First-principles data

compound & space group & case & functional & remark & result \\
\hline
C8Hf3NbTa4 & P2/m & substitutional boron impurity at the carbon site (B_{C}) (next to 3 Hf, 1 Nb and 2 Ta), substituted fraction x = 1/16 & HSE06 hybrid DFT & - & electronic DOS in a window of about ±0.4 eV centered on the Fermi energy 0.214 states/eV per atom \\
Cu5Rh & P4/mmm & (1 0 1) surface plane, 10.0 Å thick layer & optPBE-vdW & - & electronic DOS in a window of about ±0.2 eV centered on the Fermi energy 0.629 states/eV per atom \\
IrNZr3 & Cmcm & substitutional hafnium impurity at the zirconium site (Hf_{Zr}) (15-fold site), substituted fraction x = 1/18 & DFT (PBEsol) & - & electronic DOS in a window of about ±0.4 eV centered on the Fermi energy 0.613 states/eV per atom \\
Cu2KNaTe2 & P-3m1 & (11-20) surface plane, 8.8 Å thick layer & r2SCAN+SOC & doubtful: it includes the strain energy of another functional's geometry & surface energy γ 0.4 J m⁻² \\
α-strontium metasilicate & C2/c & substitutional calcium impurity at the strontium site (Ca_{Sr}) (site 2 of 2), substituted fraction x = 1/6 & DD-RSH-CAM & - & calculated maximum gap around the Fermi energy 8.997 eV; calculated HOMO-LUMO gap 8.997 eV \\
GeNi6Sc2 & C2/m & - & DFT-LDA & doubtful: it includes the strain energy of another functional's geometry & ΔE_f -0.5 eV/atom \\
Y3CuO6 & P-1 & (110) surface, 5.8 Å film & HISS & - & ionisation energy 7.2 eV \\
Cl4Cs2FZn & P4/mmm & - & r2SCAN meta-GGA & doubtful: the cell and its end members may not have kept one structure & energy relative to the composition-weighted average of Cs2ZnF5 and Cs2ZnCl5 in their P4/mmm forms 24.33 meV/atom \\
Ba2CuO3 & Immm & - & r2SCAN+D3(BJ)-ATM & - & electronic DOS in a window of about ±0.4 eV centered on the Fermi energy 0.125 states/eV per atom \\
MnP-type rhodium monogermanide & - & - & WC & - & electronic DOS in a window of about ±0.2 eV centered on the Fermi energy 0.482 states/eV per atom \\
Ti2TaW2Mo4 & C2/m & (001) surface, 13.4 Å film & HSE12s & - & work function φ 4.6 eV \\
corundum-type In2O3 & R-3c & Li substituting for In, 1 in 12 & DFT (PBEsol) & - & substitution energy 3.8 eV \\